Computed values

r²SCAN+rVV10 predicts that C2H20CuLi2N6O22P6 (P-1) has a Cu magnetic moment of 0.75 Bohr magnetons.

r²SCAN+U gives Ra₂YbWO₆ (Fm3̄m) an Yb magnetic moment of 0.49 Bohr magnetons and a W magnetic moment of -0.25 Bohr magnetons.

r2SCAN predicts that Zr4FePt (P4/mcc) has a Zr magnetic moment of -0.09 Bohr magnetons and a Fe magnetic moment of 2.18 Bohr magnetons.

r2SCAN gives RhIrAsO₆ (P3̄1c) a Rh magnetic moment of 0.08 Bohr magnetons, an Ir magnetic moment of 0.34 Bohr magnetons and an O magnetic moment of 0.06 Bohr magnetons.

r2SCAN predicts that LiCmP₄O₁₂ (C2/c) has a Cm magnetic moment of 6.48 Bohr magnetons.

r²SCAN+U predicts that AgMnHF₆ (P1) has an Ag magnetic moment of -0.52 Bohr magnetons and a Mn magnetic moment of 3.13 Bohr magnetons.

r²SCAN+rVV10 predicts that NaTl₄Np₃S₈ (R3̄m) has a Np magnetic moment of 3.20 Bohr magnetons.

r²SCAN+rVV10 gives C₁₆H₁₂FeN₆S₄ (P2₁/c) a Fe magnetic moment of 3.56 Bohr magnetons.

r2SCAN gives LaMnFeC₂ (I4̄m2) a La magnetic moment of -0.09 Bohr magnetons, a Mn magnetic moment of 1.84 Bohr magnetons, a Fe magnetic moment of 1.07 Bohr magnetons and a C magnetic moment of -0.13 Bohr magnetons.

r2SCAN predicts that Co₂NiPt (P4/mmm) has a Co magnetic moment of 2.12 Bohr magnetons, a Ni magnetic moment of 0.87 Bohr magnetons and a Pt magnetic moment of 0.38 Bohr magnetons.

r2SCAN predicts that Co₃Rh₂ (I4/mmm) has a Rh magnetic moment of 1.00 Bohr magnetons.

r2SCAN gives Mg₂MoPt₉ (P4/mmm) a Mo magnetic moment of 0.34 Bohr magnetons.

r2SCAN predicts that Fe₂Pt₃Cu₂ (Cmmm) has a Fe magnetic moment of 3.28 Bohr magnetons and a Cu magnetic moment of 0.05 Bohr magnetons.

r2SCAN gives VPd₁₄Pt (P4/mmm) a V magnetic moment of -1.71 Bohr magnetons and a Pt magnetic moment of 0.32 Bohr magnetons.

r2SCAN predicts that Fe₂NiPt (P4/mmm) has a Fe magnetic moment of 3.13 Bohr magnetons, a Ni magnetic moment of 0.82 Bohr magnetons and a Pt magnetic moment of 0.37 Bohr magnetons.

r2SCAN predicts that Co₅Zn (C2/m) has a Zn magnetic moment of -0.05 Bohr magnetons.

r2SCAN predicts that Sr2Ni3RhGe4 (P-4m2) has a Rh magnetic moment of 0.13 Bohr magnetons.

r²SCAN+rVV10 gives Rb2CeYS4 (P2/m) a Ce magnetic moment of 0.99 Bohr magnetons.

r²SCAN+U+rVV10 gives YMnCl₆ (C2) a Mn magnetic moment of 3.78 Bohr magnetons.

r²SCAN+U predicts that CsFeGaF₆ (C2) has a Fe magnetic moment of 3.50 Bohr magnetons.

r²SCAN+rVV10 gives Cs₄YNp₃S₈ (R3̄m) a Np magnetic moment of 3.65 Bohr magnetons.

r2SCAN gives Ba₃Mg (Cmcm) a Mg magnetic moment of -0.19 Bohr magnetons.

r²SCAN+U predicts that AgCoRhF₆ (P312) has a Co magnetic moment of 2.65 Bohr magnetons.

r2SCAN gives ordered Y₃In₀.₇₅Al₀.₂₅ (P4/mmm) an Al magnetic moment of -0.07 Bohr magnetons.